DFT results

Crystal & Space group & Method & Remark & Mixing enthalpy with respect to R3m ScSnSbTe4 and R3m ScGeSbTe4 [meV per atom] \\
\hline
Sc2SnGeSb2Te8 & Pm & DFT-HSE06 & doubtful: it includes the strain energy of another functional's geometry & 2.893 \\